Simulation summary

When manganese replacing copper (Mn_Cu) (next to 1 Au, 1 Cu and 6 Sn) in intermetallic AuCu3Sn4 (P-3m1) (1 in 12) is calculated with r²SCAN+rVV10 (remark: doubtful: it includes the strain energy of another functional's geometry), the substitutional energy is 0.14 eV.

When a neutral tin vacancy (V_Sn) in TiSn3S7Te (R3m) (24-atom cell, from the pure elements) is calculated with PBE (remark: doubtful: a reported test of magnetic order or of stability may not show what is said of it), the defect formation energy is 2.01 eV.